Computed values

1. cluster of 2 Pd atoms on the bare NiAl(110) surface, most favorable lying-down configuration: r2SCAN+rVV10 d_min(Pd-Pd) in the cluster 2.82 Å, d_min to surface Al 2.39 Å, Bader net charge on the supported cluster (positive = electron-deficient) -1.84 e, ms of the cluster (Hirshfeld, net) 0.0 μB, adhesion energy of the cluster to the support, without cluster relaxation energy (positive = attractive) 7.35 eV
2. wurtzite AlN in P6₃mc, C dopant on a N site complexed with a Mg dopant on an Al site (C_N–Mg_Al), charge 0, spin 1, about Cs symmetry, nucleus: N with 4 Al at 1.88 to 1.90 Å, 2.97 Å from the atom with the most spin, mean of 2 alike: PBEsol on HSE06 geometries (remark: the ground state is unsure) ¹⁴N Fermi contact hyperfine constant 2.69 MHz, dipolar hyperfine coupling T of ¹⁴N (A∥ = A_iso + 2T) 1.93 MHz, net unpaired spin inside the atomic Voronoi polyhedron 0.071 electrons
3. bare α-Al2O3(1-102), ordered monolayer of the thiol C8H18S (R-SH → RS* + H*, R = octyl, H* on a surface anion), 4.11 molecules per nm², 1 per cell: rev-vdW-DF2 number of gauche defects in the tails 0 per cell, average number of bonds between adsorbate and surface, Nb 1 per molecule, adsorbate–surface S–Al bond length 2.31 Å
4. Si dangling bond (backed by three O) with added NH2 near the interface of SiO2 on Si0.75Ge0.25(001) strained to Si, 3.6 Å from interface 2 on the amorphous SiO₂ side: r²SCAN (remark: one site in one model; the site was built around H, so may be tight; a lower structure may be missing; not checked against measurements) passivation reaction energy (negative = exothermic) with N₂ and H₂ molecules as reservoirs, EF at mid-gap of Si₀.₇₅Ge₀.₂₅ -3.46 eV, passivation energy using NH₃, liberating 1/2 H₂, negative when exothermic, with EF at gap centre of Si₀.₇₅Ge₀.₂₅ -2.47 eV
5. the gas-phase oxidative addition Ru(PhEt) + CH4 → RuH(PhEt)(CH3), PhEt: ethylbenzene: ωB97X-D3(BJ) R_C–H (reacting bond in reactant 2) 1.10 Å, Mayer bond order of the reacting C-H bond in the second reactant 1.00, Hirshfeld partial charge on the C atom of the second reactant -0.17 e
6. Bi_2/ML-WS₂ (ML = monolayer), lowest total energy among the structures sampled, no cluster-surface reaction: rev-vdW-DF2 (remark: the same calculation in r2SCAN+rVV10 missed its lab check) average adatom–adatom binding energy per atom of the cluster, isolated-adatom reference (positive = attractive) 1.34 eV, single-atom removal energy, referenced to an isolated adatom on the surface 2.68 eV, cohesive energy per atom of the adsorbed cluster, including its bonding to the surface, vs. free atoms (positive = bound) 1.67 eV
7. vitreous Si₄O₅N₂, reaction Si-O + HBr → Si-Br + H-O of one molecule with one Si-O bond, pristine network, a typical 1.61 Å bond with the attacked Si bound to 3 O and 1 N and the departing O bound to 2 Si at 149° to the bond: r2SCAN+rVV10 (remark: a learned potential made the glass) atoms-in-molecules (AIM) charge on the Si undergoing attack 3.23 e, Bader charge on the leaving O atom -1.64 e
8. Pd₂Si in P-62m, Inᵢ diffusion: RPBE on r2SCAN geometries (remark: not checked against measurements) energy barrier for migration parallel to [001] 2.57 eV, highest saddle-point energy along the In diffusion path relative to bulk In 3.07 eV
9. aqueous conversion of [Ag(C2H3N3)2]⁺ (linear, singlet, ligand bound by 2 ring N, protonated at ring N ×2) to [Ag(C2H3N3)2(H2O)]⁺ (T-shaped, singlet, ligand bound by 2 ring N, protonated at ring N ×2), balanced by liquid water; ligand, in any protonation state: 1,2,4-triazole: LC-ωPBE-D3(BJ)/SMD//B3LYP-D4 with no outer waters (remark: not checked against measurements) standard Gibbs energy change at 25 °C 9.7 kJ mol⁻¹
10. reaction Ni(dmap)2* → Ni(CH3N(CH3)CH2C(CH3)O)(dmap)* + H* on Ni/Si-terminated NiSi(111) precovered with 1.3 dmap per nm², 1.54 nm² cell, dmap: 1-dimethylamino-2-propoxide: RPBE//rev-vdW-DF2 (remark: the barrier may be far too high, as the path may not begin at the reactant's lowest pose) Ea from the adsorbed reactant 2.16 eV, transition-state level on the energy profile, with the gas-phase reactant as zero -0.01 eV
11. crystalline BAs (F-43m) containing 6.25 Si_As impurities per hundred As sites (2.3×10²¹ cm⁻³), periodically repeated neutral dopants, lattice constants fixed at the undoped r2SCAN values: r²SCAN (remark: not checked against measurements) difference in Fermi level depth in the valence band (with SOC minus without, undoped host, rigid bands, equal hole count) 0.065 eV
12. the reaction N2H4* → 2 NH2* on Mo(110) precovered with 1.1 PhMe per nm², 1.75 nm² cell: rev-vdW-DF2 N–N separation in the transition state of the bond undergoing scission 1.76 Å, rigid-slab imaginary frequency at the first-order saddle point, given as a positive number 570 cm⁻¹, net QTAIM charge on the adsorbate in the transition state -0.22 e, ΔE_ZPE‡ for the forward reaction -0.10 eV
13. aqueous complexation of [Ti(H₂O)₆]³⁺ with the dianion C₂O₄²⁻ yielding [Ti(C₂O₄)(H₂O)₄]⁺ plus 2 H₂O, ligand, in any protonation state: oxalate: r2SCAN-D4/SMD//B3LYP-D4 with 12 explicit outer waters (remark: the same calculation in ωB97M-V/SMD missed its lab check; the method's mean absolute error on like measurements is 2.9 log units) common logarithm of the equilibrium binding constant at 25 °C 10.6
14. cassiterite (O₂Sn), In dopant on a Sn site complexed with a N dopant on an O site (In_Sn–N_O), charge +3, spin 1/2, about C1 symmetry, nucleus: O with 1 N at 1.34 Å and 2 Sn at 2.16 to 2.35 Å, 1.34 Å from the atom with the most spin: HSE isotropic hyperfine interaction with the oxygen-17 nucleus -25.1 MHz, electron–nuclear dipolar coupling constant T for ¹⁷O (A∥ = A_iso + 2T) -36.8 MHz, quadrupolar coupling constant χ of oxygen-17 -11.3 MHz, nuclear quadrupole coupling asymmetry η 0.30, net unpaired spin inside the atomic Voronoi polyhedron 0.203 electrons, atomic s spin population ρs (PAW sphere) 0.004 electrons
15. hydroxylated monoclinic ZrO₂(001) surface (7.5 bridging OH/nm²), surface Zr atom (bonded to 6 O, and to N of the adsorbate; 1.0 Å below the adsorbate-free surface's top heavy atom) beside the adsorbed product of the step O-H* + ZrCp(NMe2)3 → O-Zr(C5H5)(NMe2)2* + HNMe2, adsorbed at an areal density of 0.93/nm²: r2SCAN ΔSCF on r2SCAN+rVV10 geometries (remark: its lab check passed, but had no case like this; its calibration, in a metal, may not carry over; the product may have lower forms; less sure for a transition metal in a compound) Zr 3d5/2 binding energy (referenced to the vacuum level of the adsorbate-free surface, calibrated to one measured line) 186.53 eV
16. clean InN(0001)-2×2 with In adatoms, reaction N2H4(g) → N2H3* + H* (dissociative adsorption; N2H3 goes to the In rest atom and H to the In adatom) at an adatom and the nearest rest atom (bare In and bare In), 1.30 nm² cell: rev-vdW-DF2//r2SCAN+rVV10 (remark: r2SCAN+rVV10 missed its lab check on barriers; a structure isn't fully relaxed; its electronic state is in doubt; the surface has already gained unpaired spins) activation energy with respect to the adsorbed reactant 1.35 eV
17. zinc-blende AlAs in F-43m, Sn on Al's site, in its lowest form at each charge: DD-r2SCAN (remark: not checked against measurements) V_rel (q = +1, EF = VBM) 9.4 Å3, relaxation volume (charge state +1, electron reservoir at the CBM) 6.5 Å3, ∂E^f/∂ε_biax, (001) plane, tensile ε > 0, q = +1, EF = VBM -48 meV/%, first derivative of the defect formation energy with respect to tensile strain, [110] uniaxial stress, q = +1, Fermi level pinned at the top of the valence band -24 meV/%
18. CH₃CH₂OH on the Ru(0001) surface at a trimethylenemethane precoverage of 2.9 nm⁻², 1.02 nm² cell, tmm: trimethylenemethane: r2SCAN+rVV10//rev-vdW-DF2 (remark: the same calculation in rev-vdW-DF2 missed its lab check on clean surfaces; it binds differently on the clean surface) change in E_ads with respect to the pristine surface (positive = less strongly bound) 0.65 eV
19. (101)-oriented alpha-cristobalite SiO₂ with a silanol number of 4.9 OH/nm2 (all single silanols), reaction Ge-O-H* + ZnEt2 → Ge-O-ZnEt* + C2H6 (next cycle's ligand exchange; following O-H* + GeCl4 → O-GeCl3* + HCl and then O-GeCl3* + H2O → O-GeCl2(OH)* + HCl and then O-GeCl2(OH)* + H2O → O-GeCl(OH)2* + HCl and then O-GeCl(OH)2* + H2O → O-Ge(OH)3* + HCl; the grafted Ge is bonded to one O of the surface), cell area 1.63 nm²: r2SCAN+rVV10 (remark: charges from the smooth valence density) net Bader charge of the reacting Zn at the TS 1.01 e, net Bader charge of the reacting C at the TS -0.31 e
20. unsupported 6-cation-layer (100) slab cleaved from ferroelectric o-HfO₂ (Pca21), polar axis along c, 1 O replaced by NH on each surface per 25 Å² cell: r2SCAN+rVV10 (remark: not checked against measurements; the bare film is only metastable; sensitive to the arrangement of H) ionisation energy change ΔIE from the bare film (bulk band-edge reference, two-face average) -1.11 eV
21. transition state for the gas-phase abstraction reaction Ga(CH₃)₃ + Br → Ga(CH₂)(CH₃)₂ + HBr, on the doublet potential energy surface: ωB97X-D3(BJ) imaginary frequency magnitude 67 cm⁻¹, length of the additional Ga-Br bond between the two reactants 3.03 Å, Mayer bond order for the additional inter-reactant Ga-Br bond 0.15, Hirshfeld group charge Q of the atoms originating from the first reactant -0.01 e, net unpaired spin population on the atoms from the first reactant 0.96
22. O_i close to the Si(001)–SiO₂ boundary, 0.1 Å into the amorphous SiO2 from interface 1, bonded to 2 Si at charge 0: r²SCAN (remark: one site in one model; shallow levels aren't counted) charge state of lowest formation energy over the whole Si band gap 0.00 e
23. amorphous ternary oxide containing indium and gallium in a mole ratio of 1 to 5, Ga atom (bonded to 4 O; 3.67 Å from the defect) at interstitial H (charge -1; as a hydroxyl; nearest metals Ga at 2.4 Å, Ga at 2.7 Å, In at 2.7 Å, Ga at 2.8 Å and In at 3.2 Å): r²SCAN (remark: not checked against measurements; a learned potential made the glass; it may ionize in a larger cell; metals trap two of the electrons, and in HSE06 such forms are almost never as stable as charge +1; without the cell's charged background, about 0.2 eV higher per unit of positive charge; with the core hole its sign may differ) initial-state chemical shift of the Ga 1s binding energy from its mean in the defect-free film 0.00 eV, change in the atom's initial-state Ga 1s binding energy on introducing the defect -0.25 eV
24. diamond cubic Si in Fd-3m, Au on Si's site next to interstitial Mn, charge +1, spin 3/2, about C3v symmetry, nucleus: Mn with 9 Si at 2.51 to 2.77 Å and 1 Au at 2.57 Å, part of the defect and with the most spin: r2SCAN on HSE06 geometries (remark: not checked against measurements; may be spin-contaminated; sensitive to the k-mesh) e²Qq/h (⁵⁵Mn) -30.7 MHz